Compound; Symmetry; System; Functional; Remark; Result
lithium disulfide; P63/mmc, #194; (0001) plane strained biaxially by +3%; r2SCAN meta-GGA; -; "hole mass (harmonic mean over directions) 0.911 m_e; energy relative to the unstrained cell 9.215 meV/atom; mean in-plane stress, positive in tension 2.956 GPa"
Ba2BiBr; R-3m; -; DFT (PBEsol); -; volume 41.2 Å³ per atom
HfMoSe4; Cm, #8; -; r2SCAN+D3(BJ); -; "density 7.330 g/cm³; mean distance to the nearest neighbour 2.574 Å; lattice constant a 12.90 Å; lattice constant b 3.452 Å; lattice constant c 6.090 Å; β of the conventional cell 99.60 °"
SrAg2SnS3Se; P1, #1; uniaxially strained by -0.75% along [010]; optPBE-vdW; -; "energy relative to the unstrained cell 0.148 meV/atom; uniaxial stress, positive in tension -0.206 GPa"
Y3FeIn5; P-62m, #189; -; PBEsol+SOC; not the ground state; "density of states within about 0.2 eV of the Fermi level 0.830 states/eV per atom; largest spin moment on one atom 1.763 μB; largest orbital moment on one atom, in size 0.175 μB"
KRuBi2O6; R3, #146; (0001) plane strained biaxially by -3.6%; DFT-LDA; -; "density of states within about 0.2 eV of the Fermi level 0.535 states/eV per atom; spin polarisation near the Fermi level -19.04 %; largest spin moment on one atom 0.350 μB"
IrCo2Cu2Al5; C2/m, #12; -; DFT-LDA; -; density of states within about 0.2 eV of the Fermi level 0.475 states/eV per atom
In2Ga2PAs3; F-43m, #216; -; r2SCAN meta-GGA; -; volume 24.9 Å³ per atom
Ca2Zr3O8; C2/m; -; DFT (PBEsol); -; calculated smallest direct gap 3.889 eV
Cs2Ag2NiPdSe4; Pmm2, #25; -; HSE06 hybrid DFT; -; formation energy -0.50 eV per atom
Eu2H3Br; P-3m1, #164; -; SevenNet-0 (machine-learned potential); -; volume 16.9 Å³ per atom
NiAg; Pmma, #51; -; r2SCAN meta-GGA; -; formation energy 0.32 eV per atom
Si6C5Sn; P3m1, #156; pressurized to 1.5 GPa; r2SCAN+rVV10; -; density of states within about 0.4 eV of the Fermi level 0.224 states/eV per atom
titanium monosulfide; P-6m2, #187; pressurized to 16 GPa; DFT-LDA; -; "density of states within about 0.2 eV of the Fermi level 0.157 states/eV per atom; mean Fermi velocity 2.398 10⁵ m/s"
zinc-blende tin telluride; -; -; r2SCAN meta-GGA; -; energy relative to the I4/mmm structure 256.1 meV/atom
Fe4CoPd2Ni; I4/mmm; +1.2% biaxial strain in the (001) plane; HSE06 hybrid DFT; -; "density of states within about 0.2 eV of the Fermi level 0.352 states/eV per atom; spin polarisation near the Fermi level -50.55 %; largest spin moment on one atom 3.297 μB"